DFT results

## hexagonal ZnO (P6₃mc), wurtzite structure, in biaxial tension in (10-10), equal strains in the plane, free along its normal
r2SCAN results
remark: past the first instability in r2SCAN
mean in-plane true stress (at 14% biaxial strain): 22.3 GPa
mean in-plane true stress (at 15% biaxial strain): 22.2 GPa
mean in-plane true stress (at 16% biaxial strain): 15.7 GPa

## cubic GaSb (F4̄3m), in biaxial tension in (111), equal strains in the plane, free along its normal
RPBE results
mean in-plane true stress (at 24% biaxial strain): 6.80 GPa